First-principles data

tetragonal Al4CuPd3La2 (space group P-4m2, #115)
functional: vdW-DF-cx
remark: doubtful
density of states within about 0.2 eV of the Fermi energy: 0.719 states/eV per atom

PbSiGe6 (space group I-4), -1.5% biaxial strain in the (110) plane
functional: GFN1-xTB (tight binding)
theoretical VBM–CBM gap: 0.0 eV

orthorhombic RuTaTi2 (space group Ama2, #40)
functional: DFT-PBEsol
E_form: -0.3 eV atom⁻¹

trigonal Fe5Si (space group P-3m1, #164)
functional: PET-OMat-S (machine-learned potential)
modulus of rigidity (Hill average): 79.72 GPa
polycrystalline Young's modulus (Hill): 206.2 GPa
elastic stiffness coefficient c11: 319.9 GPa
elastic stiffness coefficient c12: 115.0 GPa
elastic stiffness coefficient c13: 76.27 GPa
elastic stiffness coefficient c33: 321.3 GPa

rhombohedral Sc2GeCl2 (space group R-3m, #166), using the Y2GeCl2 cell parameters
functional: r²SCAN+D3(BJ)
mean distance to the closest neighbouring atom: 2.748 angstrom
average distance from the Sc site to its 6 nearest neighbors: 2.756 angstrom

AgSO4 (space group I-4)
functional: AM05
remark: doubtful: a missing or small moment may come from starting with too little spin, or none
density of states within about 0.2 eV of the Fermi energy: 0.604 states/eV per atom

orthorhombic PtPdRh6 (space group Cmmm, #65)
functional: DFT (r2SCAN)
crystal density: 13.58 g/cm3
mean distance to the closest neighbouring atom: 2.704 angstrom
cell parameter a: 5.415 angstrom
unit-cell edge length b: 7.669 angstrom
unit-cell parameter c: 5.413 angstrom
average distance from the Pd site to its 12 nearest neighbors: 2.709 angstrom

hexagonal Cs3Cl2Br (space group P-6m2, #187), +1.6% strain along [0001], no Poisson relaxation
functional: DFT-PBEsol
conduction-band effective mass: 0.40 m0

monoclinic AlHfZr4N6 (space group C2/m, #12), +1% (001) biaxial strain, out-of-plane dimension fixed
functional: hybrid DFT (HSE06)
density of states within about 0.4 eV of the Fermi energy: 0.207 states/eV per atom
elastic strain energy: 3.630 meV per atom
mean biaxial stress (tension positive): 4.415 GPa

trigonal Ga2Pd4Mg3 (space group P-3m1, #164), under biaxial strain of +2.4% in the (0001) plane
functional: SOGGA
atomic volume: 16 Å^3/atom

tetragonal HfSn2O4 (space group P4_2/mbc, #135)
functional: hybrid DFT (HSE06)
atomic volume: 17 Å^3/atom

trigonal Al4Ti8CN3 (space group P-3m1, #164)
functional: optB86b-vdW
density of states within about 0.4 eV of the Fermi energy: 0.446 states/eV per atom

n-decane (C10H22), under an applied pressure of 2 GPa
functional: CAM-B3LYP
theoretical VBM–CBM gap: 11.4 eV

NiAg3 (space group P63/mmc)
functional: RPA@r²SCAN
E_form: 0.2 eV atom⁻¹

orthorhombic AuCs2As (space group Cmcm, #63)
functional: DFT (r2SCAN)
S-wave velocity of the polycrystalline material: 0.982 km/s
elastic-constant Debye temperature TD: 98.60 K

hexagonal In2Pt3 (space group P6_3/mmc, #194), strained +5.4% in shear between [0001] and [11-20]
functional: DFT (r2SCAN)
mean distance to the closest neighbouring atom: 2.721 angstrom
smallest first-neighbour distance of platinum: 2.685 angstrom
distance from Pt to its farthest first-shell neighbor: 3.053 angstrom

rhombohedral NiGeO3 (space group R32, #155), R32 ordering, 75% unlike pairs
functional: DFT-PBEsol
maximum site-projected spin moment: 1.551 Bohr magnetons
ΔE relative to the R-3 ordered structure (25% unlike pairs): 21.19 meV per atom

LiScPb2O6 (space group R3)
functional: SevenNet-0+D3(BJ) (machine-learned potential)
softest optical mode frequency at q = 0 (negative if unstable): 108.9 cm⁻¹

Cs2SnIClBr2 (space group Pm)
functional: RS-DDH
theoretical VBM–CBM gap: 2.3 eV

Ba2SrAu (space group Pmmn)
functional: DFT-PBEsol
E_form: -0.3 eV atom⁻¹

tetragonal CoFe6Mn (space group P4/mmm, #123), [001] axis strained uniaxially by +0.75%
functional: SevenNet-l3i5 (machine-learned potential)
atomic volume: 11 Å^3/atom

orthorhombic Co2Rh3V3 (space group Immm, #71)
functional: DFT-PBEsol
cell parameter a: 3.556 angstrom
unit-cell edge length b: 3.705 angstrom
unit-cell parameter c: 15.01 angstrom
crystal density: 9.731 g/cm3
mean distance to the closest neighbouring atom: 2.490 angstrom
smallest first-neighbour distance of cobalt: 2.418 angstrom

tetragonal GaPt6Mg (space group P4/mmm, #123)
functional: MACE-MPA-0 (machine-learned potential)
elastic stiffness coefficient c44: 91.38 GPa
Poisson's ratio (Hill): 0.346
vL (polycrystal): 4.022 km/s
S-wave velocity of the polycrystalline material: 1.953 km/s
elastic-constant Debye temperature TD: 262.6 K

orthorhombic AlMnSi (space group Pnma, #62)
functional: r²SCAN+rVV10
remark: doubtful
conduction-band effective mass: 1.05 m0